r2SCAN meta-GGA run on Cu5AgZn6 (Cmmm) (remark: metallic, and in good metals electrons carry most of the heat) finished: ratio of bulk modulus to shear modulus = 3.82, speed of sound (longitudinal) = 4.45 km s⁻¹, transverse wave speed cT = 1.96 km s⁻¹, average sound velocity = 2.21 km s⁻¹, Debye characteristic temperature = 280 K, minimum lattice thermal conductivity = 0.84 W/m-K
r2SCAN+rVV10 run on tetragonal Ba2NiIrSi2 (P-4m2) (remark: metallic, and in good metals electrons carry most of the heat) finished: ratio of bulk modulus to shear modulus = 1.81, speed of sound (longitudinal) = 2.99 km s⁻¹, transverse wave speed cT = 1.69 km s⁻¹, average sound velocity = 1.87 km s⁻¹, Debye characteristic temperature = 187 K, minimum lattice thermal conductivity = 0.40 W/m-K
r2SCAN meta-GGA run on tetragonal Nb5Al3 (I4/mcm) (remark: metallic, and in good metals electrons carry most of the heat) finished: ratio of bulk modulus to shear modulus = 2.47, speed of sound (longitudinal) = 6.19 km s⁻¹, transverse wave speed cT = 3.17 km s⁻¹, average sound velocity = 3.55 km s⁻¹, Debye characteristic temperature = 410 K, minimum lattice thermal conductivity = 1.0 W/m-K
r2SCAN meta-GGA run on hexagonal AuIrS2 (P63/mmc) finished: ratio of bulk modulus to shear modulus = 3.21, speed of sound (longitudinal) = 4.33 km s⁻¹, transverse wave speed cT = 2.03 km s⁻¹, average sound velocity = 2.29 km s⁻¹, Debye characteristic temperature = 254 K, minimum lattice thermal conductivity = 0.65 W/m-K
r2SCAN+U+rVV10 run on triclinic In2CrTiF8 (P-1) finished: ratio of bulk modulus to shear modulus = 1.77, speed of sound (longitudinal) = 3.96 km s⁻¹, transverse wave speed cT = 2.25 km s⁻¹, average sound velocity = 2.50 km s⁻¹, Debye characteristic temperature = 307 K, minimum lattice thermal conductivity = 0.80 W/m-K
r2SCAN meta-GGA run on orthorhombic BaCu3Zn2 (Cmcm) (remark: metallic, and in good metals electrons carry most of the heat) finished: ratio of bulk modulus to shear modulus = 2.56, speed of sound (longitudinal) = 3.81 km s⁻¹, transverse wave speed cT = 1.93 km s⁻¹, average sound velocity = 2.17 km s⁻¹, Debye characteristic temperature = 245 K, minimum lattice thermal conductivity = 0.62 W/m-K
r2SCAN meta-GGA run on orthorhombic CrPt2Si3 (Pmc21) (remark: metallic, and in good metals electrons carry most of the heat) finished: ratio of bulk modulus to shear modulus = 2.01, speed of sound (longitudinal) = 5.50 km s⁻¹, transverse wave speed cT = 3.01 km s⁻¹, average sound velocity = 3.35 km s⁻¹, Debye characteristic temperature = 415 K, minimum lattice thermal conductivity = 1.1 W/m-K
r2SCAN meta-GGA run on cubic VCr2Mn (F-43m) (remark: metallic, and in good metals electrons carry most of the heat) finished: ratio of bulk modulus to shear modulus = 0.96, speed of sound (longitudinal) = 6.03 km s⁻¹, transverse wave speed cT = 3.99 km s⁻¹, average sound velocity = 4.36 km s⁻¹, Debye characteristic temperature = 550 K, minimum lattice thermal conductivity = 1.4 W/m-K
r2SCAN meta-GGA run on monoclinic BaSr2TeO6 (P21/c) finished: ratio of bulk modulus to shear modulus = 2.21, speed of sound (longitudinal) = 5.31 km s⁻¹, transverse wave speed cT = 2.82 km s⁻¹, average sound velocity = 3.15 km s⁻¹, Debye characteristic temperature = 373 K, minimum lattice thermal conductivity = 0.96 W/m-K
r2SCAN+rVV10 run on monoclinic Bi4MnTe7 (C2/m) finished: ratio of bulk modulus to shear modulus = 1.90, speed of sound (longitudinal) = 2.73 km s⁻¹, transverse wave speed cT = 1.52 km s⁻¹, average sound velocity = 1.69 km s⁻¹, Debye characteristic temperature = 156 K, minimum lattice thermal conductivity = 0.31 W/m-K
r2SCAN meta-GGA run on rhombohedral Sc4Ir2PdGa (R-3m) (remark: metallic, and in good metals electrons carry most of the heat) finished: ratio of bulk modulus to shear modulus = 2.96, speed of sound (longitudinal) = 4.76 km s⁻¹, transverse wave speed cT = 2.30 km s⁻¹, average sound velocity = 2.58 km s⁻¹, Debye characteristic temperature = 297 K, minimum lattice thermal conductivity = 0.78 W/m-K
r2SCAN+rVV10 run on AsSe2 (C2) finished: ratio of bulk modulus to shear modulus = 2.03, speed of sound (longitudinal) = 2.56 km s⁻¹, transverse wave speed cT = 1.39 km s⁻¹, average sound velocity = 1.56 km s⁻¹, Debye characteristic temperature = 155 K, minimum lattice thermal conductivity = 0.33 W/m-K